TaN(100) (cubic, clean, distorted), surface Ta atom (bonded to 5 N, and to Si of the adsorbate; 0.6 Å below the adsorbate-free surface's top heavy atom) beside reacted SiMe3Cl (split into C3H9Si (on Ta) and Cl (on Ta)), surface coverage 0.65 nm⁻² | RPBE ΔSCF on r2SCAN+rVV10 geometries (remark: its lab check passed, but had no case like this; the thin slab distorts; the surface is metastable, as it has a lower form; the slab is probably too thin, so it may be 0.4 eV off; other products may be lower) | Ta 4f7/2 CLS relative to the substrate component -0.39 eV